First-principles data

Q: What does r²SCAN+rVV10 give for a single Cr adatom on the Os(0001) surface (remark: functionals disagree on its spin)?
A: The shortest distance to an Os atom at the most stable adsorption site is 2.55 Å, the vertical distance above the outermost atom of the clean surface, at the minimum-energy site is 1.97 Å, the Bader charge at the most stable site is 0.71 e, the magnitude of the adatom's Hirshfeld magnetic moment (spin only) at the lowest-energy site is 3.83 μB and the E_hcp − E_fcc is -0.173 eV.